rhombohedral CdAl4P4Te [R3m] by LAK => calculated lowest direct band-gap energy E_dir 1.567 eV
orthorhombic Mg3CdO4 [Pmmm], uniaxially strained by +1.5% along [100], zero transverse strain by vdW-DF3-opt1 => calculated lowest direct band-gap energy E_dir 2.638 eV
orthorhombic BaAu2GeSe4 [I222] by optB88-vdW => calculated lowest direct band-gap energy E_dir 0.634 eV
Sc2GaAlN4 [P4/mmm], at 5 GPa by M08-HX => calculated lowest direct band-gap energy E_dir 4.755 eV
orthorhombic PbCd2S3 [Imm2], uniaxially strained by +4.5% along [001], zero transverse strain by HSE06 => calculated lowest direct band-gap energy E_dir 2.752 eV
tetragonal MgCdSn2As4 [I-4] by HSE06 => calculated lowest direct band-gap energy E_dir 0.776 eV, direction-averaged hole mass mh (harmonic mean) 0.138 m_0
rhombohedral Sr2HgI4 [R-3m], fixed Ca2HgI4 cell by HSE06 => calculated lowest direct band-gap energy E_dir 3.677 eV
rhombohedral bismuth(III) telluride [R-3m], [11-20] axis strained uniaxially by -3% by RS-DDH => calculated lowest direct band-gap energy E_dir 0.680 eV [measured: unstrained Bi2Te3 (R-3m): smallest direct gap 0.18 eV]
tetragonal FrK2TaO4 [I-42m] by HSE06 => calculated lowest direct band-gap energy E_dir 4.961 eV
Ga4PAs2Sb [P-42m] by HSE06 => calculated lowest direct band-gap energy E_dir 0.898 eV
tetragonal RbLiHgSe2 [I-4m2] by TASK => calculated lowest direct band-gap energy E_dir 1.910 eV
cubic NaSrSb [F-43m] by PBEsol => calculated lowest direct band-gap energy E_dir 1.660 eV
PNO [P-4] by sX-LDA => calculated lowest direct band-gap energy E_dir 5.645 eV
trigonal AcScSO6 [P312] by HSE06 => calculated lowest direct band-gap energy E_dir 4.296 eV
tetragonal AgCdPO4 [I-4], fixed NaCdPO4 cell by evGW0@r2SCAN => calculated lowest direct band-gap energy E_dir 4.717 eV
cubic Sr3CaO4 [Pm-3m], uniaxially strained by +1% along [001], zero transverse strain by PBEsol => calculated lowest direct band-gap energy E_dir 3.158 eV